Ca4ZnO5 (I4), +1.5% biaxial strain in the (001) plane, other dimensions held
functional: hybrid DFT (HSE06)
computed band gap: 4.57 eV

Ga2InPAs2 (P3m1), -1.5% biaxial strain in the (0001) plane
functional: vdW-DF2
computed band gap: 0.00 eV

BaCu₂S₂ (I4/mmm, no. 139), +0.75% strain applied along the [110] axis
functional: PBE0
computed band gap: 1.62 eV
experiment: unstrained BaCu2S2 (α, Pnma): band gap 2.3 eV

C₂H₆Br₅SeTa (Cmc2₁, no. 36)
functional: DFT-LDA
computed band gap: 1.84 eV

CaPtGa6 (P4/mmm), -1% biaxial strain in the (001) plane
functional: DFT (r2SCAN)
computed band gap: 0.00 eV

ZnSiCl₆ (R-3, no. 148), with the lattice vectors of CdSiCl₆
functional: hybrid DFT (HSE06)
computed band gap: 3.28 eV

Ba₃Ni (Cmmm, no. 65)
functional: hybrid DFT (HSE06)
computed band gap: 0.00 eV

Ga₄Al₃P₃Sb₄ (R3m, no. 160), biaxial ε∥ = -1.6%, (0001) plane
functional: DFT (PBEsol)
computed band gap: 0.00 eV

YSb (P4/mmm, no. 123)
functional: WC
computed band gap: 0.00 eV

Co₃C (R-3c, no. 167)
functional: DFT-LDA
computed band gap: 0.00 eV

CuMn₂InS₄ (I-42m, no. 121), with the lattice vectors of CuMn₂InSe₄
functional: r²SCANh
computed band gap: 1.80 eV

LaPt₃B (P4mm, no. 99)
functional: hybrid DFT (HSE06)
computed band gap: 0.00 eV

Gd2AgZn (P4/mmm), +1% biaxial strain in the (001) plane
functional: MS-B86bl
computed band gap: 0.00 eV

Ruddlesden-Popper Ba₂ZrO₄ (I4/mmm, no. 139), +2% strain applied along the [001] axis
functional: hybrid DFT (HSE06)
computed band gap: 4.72 eV

C₄H₄I₂HgN₂ (C2/c, no. 15)
functional: DD-r²SCANH+SOC
computed band gap: 3.33 eV

Fe₂P₂O₇ (C2/m, no. 12)
functional: hybrid DFT (HSE06)
remark: doubtful: this method may have relaxed the cell to another structure than the given one
computed band gap: 1.32 eV